{"compound": "monoclinic ordered Na0.5Li0.5GeTaO5", "space_group": "C2", "method": "r²SCAN", "electron band mass [mₑ]": 0.69}
{"compound": "rhombohedral ordered Ga0.6Al0.4P0.2As0.8", "space_group": "R3m", "method": "PBE", "electron band mass [mₑ]": 0.06}
{"compound": "monoclinic ordered LiTa0.5Nb0.5O3", "space_group": "C2", "method": "PBE", "remark": "doubtful", "electron band mass [mₑ]": 3.74}
{"compound": "monoclinic MgZn2Si3N6", "space_group": "Cm", "method": "r2SCAN+rVV10", "electron band mass [mₑ]": 0.27}
{"compound": "Na3PSe4", "space_group": "P-421c", "method": "PBE", "electron band mass [mₑ]": 0.55}
{"compound": "rhombohedral ordered Mg0.5Zn0.5SiO3", "space_group": "R3", "method": "r²SCAN", "electron band mass [mₑ]": 0.40}
{"compound": "monoclinic MgCd2Zn3O6", "space_group": "Pm", "method": "PBE", "remark": "doubtful: the gap is so narrow that the bands may be inverted", "electron band mass [mₑ]": 0.15}
{"compound": "monoclinic ordered SnS0.75Se1.25", "space_group": "Pm", "system": "2D sheet, 1-layer slab", "method": "PBE+D3(BJ)", "remark": "doubtful", "electron band mass [mₑ]": 0.35}
{"compound": "rhombohedral ordered Mg0.8Zn0.1Cd0.1O", "space_group": "R-3m", "method": "PBE", "electron band mass [mₑ]": 0.61}
{"compound": "Sn2SSe3", "space_group": "P21/m", "system": "sheet, 2 layers", "method": "PBE+D3(BJ)", "remark": "doubtful", "electron band mass [mₑ]": 0.33}
{"compound": "cubic ordered Cd2Sn0.5Si0.5O4", "space_group": "F-43m", "method": "PBEsol", "electron band mass [mₑ]": 0.20}
{"compound": "monoclinic Ag6NbVO8", "space_group": "C2", "method": "PBE", "electron band mass [mₑ]": 1.54}
{"compound": "Na4MnNiCl8", "space_group": "P2/m", "method": "PBE", "electron band mass [mₑ]": 2.94}
{"compound": "hexagonal BaSrH3NSe6", "space_group": "P-62c", "method": "r²SCAN", "remark": "doubtful: the gap is so narrow that the bands may be inverted", "electron band mass [mₑ]": 0.46}
{"compound": "monoclinic Al2BP3", "space_group": "Pm", "method": "PW91", "remark": "doubtful", "electron band mass [mₑ]": 0.42}
{"compound": "monoclinic Sc2InAl3Mg3O12", "space_group": "Cm", "method": "PBEsol", "electron band mass [mₑ]": 0.40}
{"compound": "Al2TaNbO8", "space_group": "Immm", "method": "PBE", "electron band mass [mₑ]": 0.89}
{"compound": "2H-SnS2", "space_group": "P-3m1", "system": "sheet, 1 layer", "method": "LDA", "electron band mass [mₑ]": 0.37}
{"compound": "WMoO6", "space_group": "Pmn21", "system": "sheet, 2 layers", "method": "rev-vdW-DF2", "electron band mass [mₑ]": 0.52}
{"compound": "monoclinic Al3GaNAs3", "space_group": "Cm", "method": "PBE", "electron band mass [mₑ]": 0.12}
{"compound": "tetragonal ordered Na0.75Li0.25GaS2", "space_group": "P-4", "method": "PBEsol", "electron band mass [mₑ]": 0.29}
{"compound": "rhombohedral SnZnS2", "space_group": "R3m", "system": "2D sheet, 2 ML", "method": "LDA", "electron band mass [mₑ]": 0.52}
{"compound": "cubic Mg3As2", "space_group": "Pn-3m", "method": "PBEsol", "electron band mass [mₑ]": 0.08}
{"compound": "monoclinic ordered Al0.625Ga0.375Te0.375Se0.375S0.25", "space_group": "Pm", "method": "PBE+D4", "remark": "doubtful", "electron band mass [mₑ]": 0.48}